Calculated properties

Within DFT-PBEsol, the band of the symmetric Hf-O stretch of O bonded to C and Hf (one mode per cell) at the reacting site after the step O-Hf(OMe)3* → O-HfH(OMe)2* + H2C=O (earlier: Hf(OMe)4 monomer binds at O-H and loses OMe as MeOH) on α-cristobalite SiO<sub>2</sub>(101) slab bearing 4.9 single silanols (≡Si-OH) per square nanometer of surface (cell area 1.6 nm²) (remark: not checked against measurements; another conformer than in r2SCAN+rVV10; the product may have lower forms; less sure, as it couples to atoms that were held; rough, from few k-points) is found to have an infrared intensity per cell, sum of the two in-plane polarizations of 28 km/mol.